Formula & Space group & Functional & Atomic volume [Å³ per atom] \\
\hline
Sn2TiZrBa4O12 & I4/mmm, no. 139 & PBEsol & 13.9 \\
Ag5AuInSn & I212121 & LDA & 17.6 \\